First-principles data

formula  symmetry  method  E_form [eV atom⁻¹]
Ti3Nb3W2O16  P-1, No. 2  rev-vdW-DF2  -2.69